## a 6-atom Al cluster on bare TaC(100), lowest form found, unreacted with the surface
RPBE results
remark: the same calculation in r2SCAN+rVV10 missed its lab check
energy per atom to break the cluster up completely into isolated adatoms on the surface: 0.34 eV
ΔE per atom relative to bulk metal: 0.16 eV
cohesive energy per atom of the adsorbed cluster, including its bonding to the surface, vs. free atoms (positive = bound): 2.99 eV
dissociation energy into adsorbed 4-atom and 2-atom clusters: 0.16 eV
dissociation energy into adsorbed 3-atom and 3-atom clusters: 0.38 eV

## 3-atom Sn nanocluster on the CH₃-capped Si(111) surface, one CH₃ per top Si atom, putative global minimum, unreacted with the surface
DFT (PBEsol) results
remark: the same calculation in r2SCAN+rVV10 missed its lab check
energy per atom to break the cluster up completely into isolated adatoms on the surface: 1.73 eV
energy to remove one atom from the cluster as an isolated adatom: 2.93 eV

## adsorbed iron cluster of 4 atoms on single-layer MoTe₂, putative global minimum, unreacted with the surface
DFT (PBEsol) results
remark: the same calculation in r2SCAN+rVV10 missed its lab check; an atom lies within the surface; includes the cost of raising sunken adatoms to the surface; rests on an intact structure that is metastable against reacting with the surface; a cluster changed between flat and heaped in this method; the flat form isn't level
energy per atom to break the cluster up completely into isolated adatoms on the surface: -0.99 eV
energy to remove one atom from the cluster as an isolated adatom: -1.58 eV

## adsorbed rhenium cluster of 4 atoms on single-layer MoS₂, putative global minimum, unreacted with the surface
rev-vdW-DF2 results
remark: the same calculation in r2SCAN+rVV10 missed its lab check; the intact adatom is only metastable; rests on an intact structure that is metastable against reacting with the surface
energy per atom to break the cluster up completely into isolated adatoms on the surface: 2.84 eV
energy to remove one atom from the cluster as an isolated adatom: 4.39 eV

## supported 4-atom Ag cluster on hydroxylated m-HfO₂(-111) bearing 2.3 terminal and 2.3 bridging OH groups per square nanometre, putative global minimum, unreacted with the surface
DFT (PBEsol) results
remark: the same calculation in r2SCAN+rVV10 missed its lab check
energy per atom to break the cluster up completely into isolated adatoms on the surface: 1.18 eV
energy to remove one atom from the cluster as an isolated adatom: 1.84 eV
ΔE per atom relative to bulk metal: 1.26 eV
cohesive energy per atom of the adsorbed cluster, including its bonding to the surface, vs. free atoms (positive = bound): 1.83 eV
dissociation energy into adsorbed 2-atom and 2-atom clusters: 0.69 eV

## adsorbed titanium cluster of 6 atoms on single-layer MoSe₂, putative global minimum, unreacted with the surface
DFT (PBEsol) results
remark: the same calculation in r2SCAN+rVV10 missed its lab check; rests on an intact structure that is metastable against reacting with the surface
energy per atom to break the cluster up completely into isolated adatoms on the surface: 1.61 eV
energy to remove one atom from the cluster as an isolated adatom: 2.32 eV
ΔE per atom relative to bulk metal: 1.71 eV
cohesive energy per atom of the adsorbed cluster, including its bonding to the surface, vs. free atoms (positive = bound): 4.11 eV
dissociation energy into adsorbed 4-atom and 2-atom clusters: 2.73 eV
dissociation energy into adsorbed 3-atom and 3-atom clusters: 0.71 eV

## a 2-atom Nb cluster on graphene, lowest form found, unreacted with the surface
DFT (PBEsol) results
remark: the same calculation in r2SCAN+rVV10 missed its lab check
energy per atom to break the cluster up completely into isolated adatoms on the surface: 1.49 eV
energy to remove one atom from the cluster as an isolated adatom: 2.97 eV
ΔE per atom relative to bulk metal: 4.22 eV